Calculated properties

DFT (r2SCAN) predicts that Y6Ir3CoNi2Zn3 [Imm2] has a mean distance from Ni to its 10 nearest neighbours of 2.833 Å.